Computed values

optB88-vdW//r2SCAN+rVV10 predicts that the reaction O-[C3H9Si]* + Hf(OtBu)4 → O-Hf(OtBu)3* + [C3H9Si]OtBu (Hf(OtBu)4 = tetrakis(tert-butoxo)hafnium) at a full inhibitor layer of (dimethylamino)trimethylsilane (bound by SiMe3(NMe2) + H* → SiC3H9* + C2H7N; 2.8 per nm²), less one molecule per cell, on amorphous SiO<sub>2</sub> with 4.1 OH/nm² (1.45 nm² cell) (remark: not checked against measurements; one patch of a glass that a learned potential made; the slab has a lower form) has a transition-state energy (relative to the separated reactants) of 1.70 eV, an activation barrier (from the adsorbed state) of 3.08 eV, a reaction energy (from the separated reactants to the adsorbed products) of 1.16 eV and a reaction energy (from the separated reactants to the separated products) of -0.19 eV.